DFT results

At the SG4 level, Ti10Sn7 in P-31m shows a density of states within about 0.4 eV of the Fermi level of 0.883 states/eV per atom. According to BEEF-vdW, a Pb_{Sb} center in A15 V3Sb in Pm-3n, #223 (1 in 8) has a density of states within about 0.4 eV of the Fermi level of 0.944 states/eV per atom. According to DFT (r2SCAN), a neutral Ca_{Ba} center (4-fold site) in Ba3CaMg in Cmcm, #63 (30-atom cell) has a density of states within about 0.4 eV of the Fermi level of 1.340 states/eV per atom. At the BEEF-vdW level, Bi substituting for Sn (4-fold site) in La2Rh4GaSn3 in C222 (1 in 9) shows a density of states within about 0.4 eV of the Fermi level of 0.708 states/eV per atom. According to hybrid DFT (HSE06), Zr6AlTe2 in P31m, #157 has a density of states within about 0.4 eV of the Fermi level of 0.586 states/eV per atom. At the DFT (r2SCAN) level, a Ca_{Y} center in hexagonal Y3Ge5 in P-62c, #190 (1 in 12) shows a density of states within about 0.4 eV of the Fermi level of 0.319 states/eV per atom. At the DFT-PBEsol level, a Pb_{In} center in SrPtIn in P31m, #157 (1 in 9) shows a density of states within about 0.4 eV of the Fermi level of 0.493 states/eV per atom. At the revTPSS level, an Al_{Pb} center in Ag5Pb2O6 in P-31m, #162 (1 in 4) shows a density of states within about 0.4 eV of the Fermi level of 0.074 states/eV per atom.